We ran r2SCAN+rVV10 on Sc (single atom) / free-standing 1L h-BN with one V_B (at the relaxed adatom position) and found that its Bader charge of Sc is 1.83 e, its Hirshfeld moment of Sc is 0.00 μB, its net spin moment is 0 μB and its shortest Sc-N distance is 1.95 Å.